alpha-Al2O3 (R-3c), Ge on Al's site next to interstitial H, charge 0, atom: O with 3 Al at 1.89 to 1.98 Å and 1 Ge at 2.04 Å, 2.0 Å from the defect
functional: r²SCAN ΔSCF
remark: such values missed their lab check
O 1s core-level shift (CLS) referenced to the ideal bulk crystal: 0.10 eV
initial-state contribution to the O 1s core-level shift relative to the perfect crystal: 0.49 eV
final-state contribution to the O 1s core-level shift relative to the perfect crystal: -0.39 eV